Computed values

Task: estimate the harmonic transition-state theory on r²SCAN+rVV10//rev-vdW-DF2 result for the bond scission of adsorbed CH$_3$N(C)CH$_2$CH(CH$_2$)O that gives CH$_3$N(C)CH$_2$CHCH$_2$* and O* on nickel (111) (remark: the same calculation in rev-vdW-DF2 missed its lab check on barriers).
Answer: log10 of the forward rate constant in s⁻¹ at 200 °C 7.8, log10 of the forward rate constant in s⁻¹ at 300 °C 8.8, log10 of the forward rate constant in s⁻¹ at 400 °C 9.5 and log10 of the site-normalized backward rate constant in s⁻¹ at unit coverages, 300 °C 2.6

Task: estimate the r2SCAN result for an O atom (bonded to 1 Ga and 2 Zn at 1.76 to 1.97 Å) in amorphous Ga-Zn-O with Ga:Zn = 1:1 (quenched structure 2, no defects) (remark: such values missed their lab check; a learned potential made the glass).
Answer: ¹⁷O QCC (C_Q) 4.35 MHz and quadrupolar asymmetry 0.41

Task: estimate the HSE06 (partly with r²SCAN force constants) + T-matrix and Boltzmann transport result for a vanadium dopant on an Al site in wurtzite aluminum nitride (neutral defect with 2 unpaired electrons, directionally averaged) (remark: the same calculation in r2SCAN missed its lab check; leaves out scattering by the defect's spin or reorientation).
Answer: lattice thermal conductivity κ$_L$ (300 K, 1e17 defects/cm³) 340 W/(m·K), lattice component of the thermal conductivity at 300 K with 1 × 10¹⁸ defects per cm³ 335 W/(m·K), κ$_L$ at 300 K with 1 × 10¹⁹ defects/cm³ 301 W/(m·K), κ$_{latt}$(300 K) at a defect concentration of 1×10²⁰ cm⁻³ 195 W/(m·K) and lattice thermal conductivity at 300 K for a defect concentration of 1 × 10²¹ cm⁻³ 81.6 W/(m·K)

Task: estimate the r2SCAN result for interstitial H (H$_{i}$) in niobium trialuminide (I4/mmm) (P_H$_2$ = 1 bar, solid solution only, compounds not considered) (remark: not checked against measurements).
Answer: base-10 logarithm of the solid solubility of hydrogen at 100 °C in atoms per matrix atom -10.2, base-10 logarithm of the solid solubility of hydrogen at 400 °C in atoms per matrix atom -7.3 and base-10 logarithm of the solid solubility of hydrogen at 800 °C in atoms per matrix atom -5.9

Task: estimate the RPA@PBEsol//r²SCAN+rVV10 result for aniline adsorbed on bare monoclinic HfO2(-111) (molecular adsorption, coverage 0.76 nm⁻²) (remark: not checked against measurements).
Answer: energy of adsorption, negative when adsorption is favorable -1.64 eV

Q: What does DLPNO-CCSD(T)/CBS//B3LYP-D4 plus ωB97M-V/SMD solvation with no outer waters and a literature proton hydration energy give for the aqueous equilibrium C4H6NO4⁻ ⇌ C4H5NO4²⁻ + H⁺ (ligand, in any protonation state: iminodiacetate) (remark: the same calculation in ωB97M-V/SMD missed its lab check; the method's mean absolute error on like measurements is 3.2 log units)?
A: The negative base-10 logarithm of the acid dissociation constant at 25 °C is 13.3.

Q: What does r²SCAN+rVV10 give for polar orthorhombic (Pca21) HfO2 with Sc on 9.38% of the cation sites and P on 9.38% of the cation sites (stress-free, one quasi-random Hf26Sc3P3O64 cell)?
A: The V per cation is 33.28 Å^3 and the mean polar displacement of the anions from their fluorite sites is 0.223 Å.

Task: estimate the DD-r²SCAN result for antisite Si on the N sublattice (Si$_{N}$) in β-silicon nitride (N site with 3 Si ligands, mean bond length 1.73 Å, net spin moment 1 μB when the charge is +2 and 0 μB when it is +1) (remark: such values missed their lab check).
Answer: vertical optical emission energy, conduction band to defect, charge +2 before capture 5.25 eV and vertical absorption energy for exciting a valence band electron to the defect at charge +2 1.70 eV

Task: estimate the ωB97X-D3(BJ) result for the protonolysis reaction SiH$_2$Cl$_2$(g) + (CH$_3$)$_3$CNH$_2$(g) → SiHCl$_2$NHC(CH$_3$)$_3$(g) + H$_2$(g).
Answer: Δ$_r$S(298 K, 1 bar) -50.9 J/(mol K) and reaction zero-point energy change ΔE$_{ZPE}$ -19.2 kJ mol⁻¹

Q: What does scalar-relativistic Hartree-Fock give for an isolated pair of neutral Ga and I atoms (lowest electronic state found, relative to the separate atoms) (remark: not checked against measurements)?
A: The interaction potential at an internuclear distance of 1.3 Å is 51.49 eV, the interaction potential at an internuclear distance of 1.4 Å is 34.46 eV, the interaction potential at an internuclear distance of 1.5 Å is 22.85 eV, the interaction potential at an internuclear distance of 1.6 Å is 14.80 eV, the interaction potential at an internuclear distance of 1.8 Å is 5.231 eV and the interaction potential at an internuclear distance of 2 Å is 0.598 eV.

Q: What does r²SCAN-D4//ωB97X-D3(BJ) give for the reactant complex of the gas-phase reaction Al(CH3CH(CH3)O)(CH3)2 + Si(OCH3)(OSiH3)3 → Al(CH3O)(CH3)2 + Si(OSiH3)3(OCH(CH3)2) (singlet; second reactant: a molecular model of a methoxy group; surface modeled: silica) (remark: not checked against measurements)?
A: The relative enthalpy at 298 K (vs. separated reactants) is -97.1 kJ mol⁻¹.

Task: estimate the ωB97M(2)//PBE0-D3(BJ) result for the gas-phase reaction CoCl2(NH2Me) → CoCl2 + MeNH2 (remark: this method missed its lab check).
Answer: bond-breaking enthalpy at 298 K 117.3 kJ mol⁻¹

Q: What does optB86b-vdW give for a bilayer of WSSe (Se-W-S from the bottom) on MoSe2 midway between AbA BaB and AbA CbC stacking (stacking sequence read from the bottom up, capital letters denote anions, lattice-matched by strain) (remark: not checked against measurements; sensitive to the choice of valence shells)?
A: The relative energy with respect to AbA BaB stacking is 25.59 meV per unit cell and the interlayer gap Δz between the interfacial atomic planes is 3.357 Å.

Q: What does PBE0-D3(BJ)//ωB97X-D3(BJ) give for the gas-phase ion-pair formation e⁻ + Sn(NHMe)4 → Sn(NHMe)3⁻ + NHMe⁺ (rearranged) + e⁻ (remark: not checked against measurements)?
A: The thermochemical threshold at 0 K is 6.75 eV.

Task: estimate the DD-PBE0 result for interstitial O in non-crystalline InGaZnO$_4$ (at a site where it rests at charge 0 as a peroxide ion, with O bonded to Ga at 1.95 Å, In at 2.29 Å, and O bonded to Ga at 1.90 Å, Zn at 1.97 Å) (remark: a learned potential made the glass; not checked against measurements, and a related check on crystals missed; one site in one model).
Answer: (0/2−) transition level below the conduction band 1.25 eV and (0/2−) transition level above the valence band 2.17 eV

Task: estimate the rev-vdW-DF2//r²SCAN+rVV10 result for the reaction In(HCOO)3* + 3 H* (on O) → In vacancy holding 3 H + In(HCOO)3(g) at a top In atom (originally bonded to 5 O) on bare bixbyite-type In$_2$O$_3$(111) (1.78 nm² surface cell) (remark: not checked against measurements; a state may be metastable; the last uptake includes an O atom's return to its site).
Answer: desorption energy of the volatile etch product 3.03 eV

Q: What does HISS give for host In-O bond close to the interface of an amorphous Al$_2$O$_3$ film on amorphous InGaZnO$_4$ (2.0 Å into the amorphous InGaZnO4 from interface 1, total charge 0, reaction: In-O + NH3 → In-NH2 + H-O) (remark: one path at one site in one model; the bonds that change differ from those named; an end point may not be fully relaxed; more than one step, with one saddle converged; the path dips below its end; not checked against measurements)?
A: The E$_{TS}$ − E$_{FS}$ is 0.52 eV.

Task: estimate the ωB97M-V/C-PCM//B3LYP-D4 result for Si-N bond scission by aqueous H$_3$PO$_4$ in Si(NH$_2$)$_2$F-NHSiH$_3$ (a model cluster for Si3N4) (1 further explicit water, etchant at 1 mol/L, associative path) (remark: this method missed its lab check; the change with temperature is unreliable; probably overstates the barrier, as another protonated group would leave first; ωB97M-V's Si-N barriers are far below those from measured etch rates).
Answer: log₁₀(k$_{TST}$/s⁻¹) per bond (80 °C, [etchant] = 1 M) 8.0 and log₁₀(k$_{TST}$/s⁻¹) per bond (160 °C, [etchant] = 1 M) 7.5

Q: What does rev-vdW-DF2 give for an adlayer of Cp on Si-terminated C54-TiSi2(111) (1.82 nm² cell)?
A: The eΦ at an adsorbate coverage of 3.3 per nm² is 4.22 eV, the average Bader charge per adsorbate at a coverage of 3.3 nm⁻² is -0.59 e, the eΦ at an adsorbate coverage of 3.9 per nm² is 4.30 eV, the average Bader charge per adsorbate at a coverage of 3.9 nm⁻² is -0.60 e, the eΦ at an adsorbate coverage of 4.4 per nm² is 4.47 eV and the average Bader charge per adsorbate at a coverage of 4.4 nm⁻² is -0.61 e.

Task: estimate the optB88-vdW//rev-vdW-DF2 result for CH$_3$F surface species on a RuAl(100) slab with aluminum termination (remark: the same calculation in rev-vdW-DF2 missed its lab check).
Answer: E$_{ad}$ (negative = bound) -0.34 eV and formation energy referenced to gas-phase CH$_4$, HF and H$_2$ 0.73 eV

Q: What does transition-state theory on rev-vdW-DF2//r²SCAN+rVV10 give for the reaction Ru(tmm)(CO)3 → Ru(tmm)(CO)2* + CO (Ru(tmm)(CO)3 = tricarbonyl(trimethylenemethane)ruthenium) at a full inhibitor layer of aniline (bound by aniline → C6H6N* + H*; 1.4 per nm²) on dried amorphous SiO2, with strained, exposed Si and 1.4 free OH per nm² (1.45 nm² cell, gas at 10 Pa) (remark: not checked against measurements; an unconfirmed saddle; one patch of a glass that a learned potential made; the slab has a lower form; with estimated vibrations)?
A: The log10 of the site-normalised net rate (s⁻¹) at 150 °C, parallel reactions not considered is -15.8, the log10 of the site-normalised net rate (s⁻¹) at 250 °C, parallel reactions not considered is -13.0 and the log10 of the site-normalised net rate (s⁻¹) at 350 °C, parallel reactions not considered is -11.1.

Q: What does r²SCAN+rVV10 give for monoclinic (P21/c) HfO2 with Al on 6.25% of the cation sites and Ta on 6.25% of the cation sites (clamped to the polar phase's (001) plane at +2% biaxial strain, in its own lowest orientation, one quasi-random Hf28Al2Ta2O64 cell) (remark: not checked against measurements)?
A: The short lattice constant of the pseudocubic cell is 5.076 Å, the pseudocubic lattice parameter b$_{pc}$, with a$_{pc}$ ≤ b$_{pc}$ ≤ c$_{pc}$ is 5.079 Å and the longest edge of the pseudocubic cell is 5.338 Å.

Task: estimate the PBEsol ΔSCF on r²SCAN geometries result for N on O's site in α-SnO (P4/nmm) (charge -1, atom: O with 4 Sn at 2.17 to 2.28 Å and 1 N at 2.77 Å, 2.8 Å from the defect) (remark: such values missed their lab check).
Answer: O 1s XPS chemical shift relative to the defect-free host -0.29 eV

Task: estimate the harmonic transition-state theory on optB88-vdW//rev-vdW-DF2 result for the reaction CH3* + O* → CH2* + OH* on Ru(0001) (remark: the same calculation in rev-vdW-DF2 missed its lab check on barriers).
Answer: lg(k$_f$/s⁻¹) at 200 °C, site-normalised, unit coverages -2.3, lg(k$_f$/s⁻¹) at 300 °C, site-normalised, unit coverages 0.4, lg(k$_f$/s⁻¹) at 400 °C, site-normalised, unit coverages 2.3 and log10 of the site-normalized backward rate constant in s⁻¹ at unit coverages, 300 °C 4.8

Q: What does r²SCAN ΔSCF on r²SCAN+rVV10 geometries give for a Si atom (bonded to 2 N and 2 C) of intact adsorbed SiMe2(NMe2)2 on bare m-ZrO$_2$($\bar{1}$11) surface (adsorption density 0.75 nm⁻²) (remark: its lab check passed, but had no case like this)?
A: The Si 2p3/2 core ionization energy (relative to the vacuum level of the surface with no adsorbate, calibrated using one experimental peak) is 106.76 eV.

Q: What does PBEsol give for Cl at the coincidence interface of Cu(111) with Ti-terminated TiN(111) (one solute atom per 0.66 nm², matched at 4:3 surface cells, rotated by 30°, TiN strained by -2.4% and -2.4%) (remark: the same calculation in r2SCAN missed its lab check; an idealized interface, with no sites tried inside the TiN; the conductor would break within itself first)?
A: The Rice-Wang embrittlement energy per solute atom, signed negative for embrittlers and positive for cohesion enhancers, solute ending up on the TiN fracture surface is -4.29 eV.

Q: What does ωB97M(2)//PBE0-D3(BJ) give for the gas-phase reaction ZnBr2 → ZnBr + Br?
A: The heat of reaction, ΔH, at 298 K is 376.5 kJ mol⁻¹.

Task: estimate the r²SCAN+rVV10 result for a vacuum-separated Hf$_{0.5}$Zr$_{0.5}$O$_2$ (010) slab containing 4 cation planes and constructed from the non-centrosymmetric orthorhombic structure (space group Pca2_1) (polarization along c, alternating Hf and Zr planes, 2 O per 27 Å² cell on each surface replaced by 2 F each) (remark: not checked against measurements; it may have no barrier to the lower form; only metastable).
Answer: average M–F_2c bond length at the lower-vacuum-level surface 2.13 Å, Bader charge averaged over F sites bound to 2 cations on the face of lower vacuum level -0.74 e, average M–O_4c bond length at the lower-vacuum-level surface 2.20 Å and Bader charge averaged over O sites bound to 4 cations on the face of lower vacuum level -1.33 e

Q: What does r²SCAN+rVV10 give for wurtzite Ga0.75Sc0.25N with La on 12.5% of the cation sites (stress-free, one quasi-random Ga30Sc12La6N48 cell)?
A: The mean q$_B$(Ga) is 1.61 e, the mean q$_B$(La) is 1.84 e, the mean q$_B$(Sc) is 1.89 e and the mean q$_B$(N) is -1.71 e.

Q: What does r2SCAN give for interstitial F (F$_{i}$) in platinum (Fm$\bar{3}$m) (P_F$_2$ = 1 bar, solid solution only, compounds not considered) (remark: not checked against measurements; run without spin, though r2SCAN would give the crystal moments)?
A: The base-10 logarithm of the solid solubility of fluorine at 100 °C in atoms per matrix atom is -35.3, the base-10 logarithm of the solid solubility of fluorine at 400 °C in atoms per matrix atom is -21.3 and the base-10 logarithm of the solid solubility of fluorine at 800 °C in atoms per matrix atom is -14.8.

Q: What does r2SCAN give for an O vacancy in a stack of orthorhombic Hf$_{0.5}$Zr$_{0.5}$O$_2$ sandwiched between TiN(111) electrodes with an O excess of 5.6 nm⁻² (interface 2, 1.3 Å from the electrode's outermost plane, site bonded to 3 Ti and 1 Zr, 6.3×10¹³ /cm²) (remark: one site in one model; the oxide holds a little charge at the Fermi level; only its sign was checked against measurements)?
A: The change in n-type Schottky barrier height, ΔSBH_n (positive with rising EWF) is 0.01 eV.

Task: estimate the r2SCAN result for polar orthorhombic (Pca21) ZrO$_2$ with Co on 6.25% of the cation sites and compensating vacancies on 3.12% of the O sites (0 GPa, one Zr$_{30}$Co$_2$O$_{62}$ quasirandom supercell, lowest of the unconstrained ferroelectric switching paths found, 32 formula units) (remark: not checked against measurements; its saddle is one of uniform reversal).
Answer: polarisation switching barrier 20.4 meV per formula unit